## B3 aluminium antimonide, C_{Al} center, q = -1, defect density 1×10²⁰ cm⁻³, RTA at 300 K, without phonon-carrier scattering
r²SCAN + T-matrix and Boltzmann transport results
remark: this method missed its lab check on dopants that give free carriers; the defect's scattering is probably a little low
phonon frequency f_50 at 50% of the accumulated κph: 1.5 THz
cutoff phonon mean free path for 50% accumulation of κ_lat: 180 nm

## 4H-carborundum, Ni_{i} center, 4H, defect charge +1, N_unpaired = 1, free carriers ignored, 1e20 cm^-3 defects, 300 K, RTA solution of the BTE
HSE06 (partly with r²SCAN force constants) + T-matrix and Boltzmann transport results
remark: the same calculation in r2SCAN missed its lab check on dopants that give free carriers; the defect's scattering is probably a little low; leaves out scattering by the defect's spin or reorientation; rough, as its electronic state depends on the k-points
phonon frequency f_50 at 50% of the accumulated κph: 2.4 THz
cutoff phonon mean free path for 50% accumulation of κ_lat: 1800 nm

## cubic zinc telluride, P_{Zn} center, q = +1, defect density 1×10²⁰ cm⁻³, RTA at 300 K, without phonon-carrier scattering
r²SCAN + T-matrix and Boltzmann transport results
remark: this method missed its lab check on dopants that give free carriers; the defect's scattering is probably a little low
phonon frequency f_50 at 50% of the accumulated κph: 1.5 THz
cutoff phonon mean free path for 50% accumulation of κ_lat: 69 nm

## zinc-blende ZnSe in F-43m, cubic, H_{Se} center, charge state +1, off-center H, free-carrier scattering neglected, defect concentration 1×10²⁰ cm⁻³, 300 K, RTA
r²SCAN + T-matrix and Boltzmann transport results
remark: this method missed its lab check on dopants that give free carriers; the defect's scattering is probably a little low
phonon frequency f_50 at 50% of the accumulated κph: 1.1 THz
cutoff phonon mean free path for 50% accumulation of κ_lat: 110 nm